Calculated properties

With rev-vdW-DF2, we obtain for (CH3)3CNH2 adsorbed on Mo(110) precovered with 1.1 PhMe per nm² (periodic surface cell of 1.75 square nanometres) a d(N_ads–Mo_surf), shortest of 2.33 Å, a C–C bond length in the adsorbate of 1.53 Å and a C-N bond length of the adsorbed species of 1.51 Å.